Calculations on an O vacancy near the monoclinic-HfO2(001)/amorphous-SiO2 interface (m-HfO2, 0.7 Å from interface 1, 2×Hf coordination) with TASK (remark: one site in one model; the same calculation in HSE06 missed its lab check) yield a transition level above valence band of monoclinic HfO2 (+2/+1) of 3.54 eV and a transition level above valence band of monoclinic HfO2 (+1/0) of 4.19 eV.